Calculated properties

Ti$_{3}$MoCu$_{4}$ (R$\bar{3}$m, No. 166) by DFT-r2SCAN -> electronic DOS in a window of about ±0.2 eV centered on the Fermi energy 0.944 states/eV per atom